{"compound": "trigonal Pt2Al3", "space_group": "No. 164", "system": "-1% uniaxial strain along [11-20]", "method": "HSE12s", "electronic DOS in a window of about ±0.2 eV centered on the Fermi energy [states/eV per atom]": 0.151}
{"compound": "tetragonal Ti3MoRu3Co", "space_group": "No. 99", "system": "+2% biaxial strain in the (100) plane", "method": "r2SCAN meta-GGA", "electronic DOS in a window of about ±0.2 eV centered on the Fermi energy [states/eV per atom]": 0.447, "spin polarization ratio near the Fermi energy [%]": 2.91, "maximum spin magnetic moment on a single atom [μB]": 1.699}
{"compound": "tetragonal VMo8", "space_group": "No. 139", "system": "+2.4% biaxial strain in the (001) plane", "method": "HSE06 hybrid DFT", "electronic DOS in a window of about ±0.2 eV centered on the Fermi energy [states/eV per atom]": 0.428}
{"compound": "orthorhombic ZrTiSiGe", "space_group": "No. 47", "method": "r2SCAN meta-GGA", "electronic DOS in a window of about ±0.2 eV centered on the Fermi energy [states/eV per atom]": 0.471, "avg. Fermi velocity v_F [10⁵ m/s]": 3.921}